Simulation summary

At the HSE06 on r²SCAN geometries level, a Ga atom (neighbours O at 1.83, 1.86 and 1.88 Å; nearest metal Ga at 3.12 Å; 1.86 Å from the defect) with the most spin in its sphere at an O vacancy (charge +1; the missing O was bonded to 3 Ga; nearest metals Ga at 1.9 Å, Ga at 2.1 Å, Ga at 2.4 Å, Ga at 2.8 Å and Zn at 3.1 Å) in amorphous Ga-Zn oxide (Ga:Zn = 2:1) (remark: not checked against measurements; a learned potential made the glass; this method's Ga and In couplings were 30 to 70% too small in two measured radicals; the isotropic part lacks core polarization; this form is never the stable one in HSE06) shows an isotropic hyperfine parameter for ⁶⁹Ga of 1864 MHz, a smallest-magnitude principal component of the ⁶⁹Ga HFC tensor of 1799 MHz, an intermediate-magnitude principal value of the ⁶⁹Ga hyperfine tensor of 1799 MHz and a ⁶⁹Ga hyperfine principal value (largest in magnitude) of 1993 MHz. According to HSE06 on r²SCAN geometries, a Ga atom (neighbours O at 1.85, 1.85, 1.86 and 1.89 Å; nearest metal Ga at 3.02 Å; 4.64 Å from the defect) at an O vacancy holding one H (charge 0; as H on metal; the missing O was bonded to 3 Ga; nearest metals Ga at 1.8 Å, Ga at 2.0 Å, Ga at 2.1 Å, Ga at 3.2 Å and Ga at 3.4 Å) in amorphous Ga2O3 (remark: not checked against measurements; a learned potential made the glass; this method's Ga and In couplings were 30 to 70% too small in two measured radicals; the isotropic part lacks core polarization; this form is never the stable one in HSE06) has an isotropic hyperfine parameter for ⁶⁹Ga of 44.2 MHz, a smallest-magnitude principal component of the ⁶⁹Ga HFC tensor of 42.0 MHz, an intermediate-magnitude principal value of the ⁶⁹Ga hyperfine tensor of 42.2 MHz and a ⁶⁹Ga hyperfine principal value (largest in magnitude) of 48.3 MHz. According to LAK on r²SCAN geometries, a Ga atom (neighbours O at 1.79, 1.89 and 1.90 Å; nearest metal Ga at 2.98 Å; 1.7 Å from the defect) with the most spin in its sphere at an O vacancy (charge +1; the missing O was bonded to 1 In, 1 Ga and 2 Zn; nearest metals Ga at 1.7 Å, In at 2.4 Å, Zn at 2.4 Å, Zn at 2.9 Å and Zn at 3.4 Å) in a-InGaZnO$_{4}$ obtained at a quenching rate of 270 K ps⁻¹ (remark: not checked against measurements; a learned potential made the glass; the structure isn't a minimum in HSE06; the isotropic part lacks core polarization; this form is never the stable one in HSE06) has an isotropic hyperfine parameter for ⁶⁹Ga of 1523 MHz, a smallest-magnitude principal component of the ⁶⁹Ga HFC tensor of 1454 MHz, an intermediate-magnitude principal value of the ⁶⁹Ga hyperfine tensor of 1460 MHz and a ⁶⁹Ga hyperfine principal value (largest in magnitude) of 1655 MHz. At the r²SCAN level, a Ga atom (neighbours O at 1.80, 1.83, 1.88 and 1.89 Å; nearest metal Ga at 3.07 Å; 4.41 Å from the defect) at an O vacancy holding one H (charge 0; as H on metal; the missing O was bonded to 3 Ga; nearest metals Ga at 1.6 Å, Ga at 1.7 Å, Ga at 1.9 Å, Zn at 3.2 Å and Ga at 3.3 Å) in amorphous gallium-zinc oxide (5:1 Ga:Zn) (remark: not checked against measurements; a learned potential made the glass; this method's Ga and In couplings were 30 to 70% too small in two measured radicals; the isotropic part lacks core polarization; this form is never the stable one in HSE06) shows an isotropic hyperfine parameter for ⁶⁹Ga of 213 MHz, a smallest-magnitude principal component of the ⁶⁹Ga HFC tensor of 205 MHz, an intermediate-magnitude principal value of the ⁶⁹Ga hyperfine tensor of 205 MHz and a ⁶⁹Ga hyperfine principal value (largest in magnitude) of 229 MHz. At the LAK on r²SCAN geometries level, a Ga atom (neighbours O at 1.86, 1.90 and 1.92 Å; nearest metal Zn at 2.92 Å; 1.91 Å from the defect) with the most spin in its sphere at an O vacancy (charge +1; the missing O was bonded to 1 Ga and 3 Zn; nearest metals Ga at 1.9 Å, Zn at 2.5 Å, Zn at 2.6 Å, Zn at 2.7 Å and Ga at 3.6 Å) in amorphous gallium-zinc oxide (1:1 Ga:Zn) (remark: not checked against measurements; a learned potential made the glass; the isotropic part lacks core polarization; this form is never the stable one in HSE06) shows an isotropic hyperfine parameter for ⁶⁹Ga of 3334 MHz, a smallest-magnitude principal component of the ⁶⁹Ga HFC tensor of 3255 MHz, an intermediate-magnitude principal value of the ⁶⁹Ga hyperfine tensor of 3256 MHz and a ⁶⁹Ga hyperfine principal value (largest in magnitude) of 3491 MHz. According to HSE06 on r²SCAN geometries, a Ga atom (neighbours O at 1.80, 1.83, 1.98 and 2.23 Å; nearest metal Zn at 2.62 Å; 1.98 Å from the defect) at an O vacancy (charge +1; the missing O was bonded to 1 Ga and 2 Zn; nearest metals Zn at 1.6 Å, Ga at 2.0 Å, Zn at 2.2 Å, Ga at 3.2 Å and In at 3.6 Å) in amorphous In-Ga-Zn-O (In:Ga:Zn = 1:4:1) (remark: not checked against measurements; a learned potential made the glass; this method's Ga and In couplings were 30 to 70% too small in two measured radicals; the isotropic part lacks core polarization; this form is never the stable one in HSE06) has an isotropic hyperfine parameter for ⁶⁹Ga of 885 MHz, a smallest-magnitude principal component of the ⁶⁹Ga HFC tensor of 828 MHz, an intermediate-magnitude principal value of the ⁶⁹Ga hyperfine tensor of 831 MHz and a ⁶⁹Ga hyperfine principal value (largest in magnitude) of 994 MHz. At the r²SCAN level, a Ga atom (neighbours O at 1.82, 1.83, 1.85 and 1.88 Å; nearest metal Ga at 3.11 Å; 4.9 Å from the defect) at an O vacancy (charge +1; the missing O was bonded to 1 In, 1 Ga and 2 Zn; nearest metals Zn at 2.2 Å, Ga at 2.3 Å, In at 2.5 Å, Zn at 2.7 Å and Zn at 2.9 Å) in amorphous In-Ga-Zn-O (In:Ga:Zn = 1:1:2) (remark: not checked against measurements; a learned potential made the glass; this method's Ga and In couplings were 30 to 70% too small in two measured radicals; the isotropic part lacks core polarization; this form is never the stable one in HSE06) shows an isotropic hyperfine parameter for ⁶⁹Ga of 44.4 MHz, a smallest-magnitude principal component of the ⁶⁹Ga HFC tensor of 42.6 MHz, an intermediate-magnitude principal value of the ⁶⁹Ga hyperfine tensor of 42.8 MHz and a ⁶⁹Ga hyperfine principal value (largest in magnitude) of 47.8 MHz. At the HSE06 on r²SCAN geometries level, a Ga atom (neighbours O at 1.81, 1.85 and 1.87 Å; H at 1.84 Å; nearest metal Zn at 2.83 Å; 1.79 Å from the defect) at an O vacancy holding one H (charge 0; as H on metal; the missing O was bonded to 2 Ga and 1 Zn; nearest metals Ga at 1.8 Å, Ga at 1.9 Å, Zn at 2.6 Å, Ga at 3.5 Å and Zn at 3.6 Å) in amorphous In-Ga-Zn oxide (In:Ga:Zn = 1:3:2) (remark: not checked against measurements; a learned potential made the glass; this method's Ga and In couplings were 30 to 70% too small in two measured radicals; the isotropic part lacks core polarization; this form is never the stable one in HSE06) shows an isotropic hyperfine parameter for ⁶⁹Ga of 896 MHz, a smallest-magnitude principal component of the ⁶⁹Ga HFC tensor of 858 MHz, an intermediate-magnitude principal value of the ⁶⁹Ga hyperfine tensor of 860 MHz and a ⁶⁹Ga hyperfine principal value (largest in magnitude) of 971 MHz. According to LAK on r²SCAN geometries, a Ga atom (neighbours O at 1.88, 1.90, 1.94, 1.97 and 2.19 Å; nearest metal In at 3.12 Å; 3.05 Å from the defect) at an O vacancy holding two H (charge +1; as two H on metals; the missing O was bonded to 1 In and 2 Ga; nearest metals Ga at 1.8 Å, In at 2.4 Å, In at 3.1 Å, Ga at 3.3 Å and Ga at 3.4 Å) in amorphous indium-gallium oxide (1:2 In:Ga) (remark: a learned potential made the glass; the isotropic part lacks core polarization; this form is never the stable one in HSE06) has an isotropic hyperfine parameter for ⁶⁹Ga of -34.8 MHz, a smallest-magnitude principal component of the ⁶⁹Ga HFC tensor of -31.2 MHz, an intermediate-magnitude principal value of the ⁶⁹Ga hyperfine tensor of -35.9 MHz and a ⁶⁹Ga hyperfine principal value (largest in magnitude) of -37.2 MHz. According to r²SCAN, a Ga atom (neighbours O at 1.82, 1.83 and 1.85 Å; H at 1.61 Å; nearest metal Ga at 3.18 Å; 1.61 Å from the defect) at an O vacancy holding one H (charge 0; as H on metal; the missing O was bonded to 3 Ga; nearest metals Ga at 1.8 Å, In at 2.0 Å, Ga at 2.7 Å, Ga at 3.3 Å and Ga at 3.4 Å) in amorphous indium-gallium oxide (1:1 In:Ga) (remark: not checked against measurements; a learned potential made the glass; this method's Ga and In couplings were 30 to 70% too small in two measured radicals; the isotropic part lacks core polarization; this form is never the stable one in HSE06) has an isotropic hyperfine parameter for ⁶⁹Ga of 36.0 MHz, a smallest-magnitude principal component of the ⁶⁹Ga HFC tensor of 32.7 MHz, an intermediate-magnitude principal value of the ⁶⁹Ga hyperfine tensor of 33.2 MHz and a ⁶⁹Ga hyperfine principal value (largest in magnitude) of 42.1 MHz.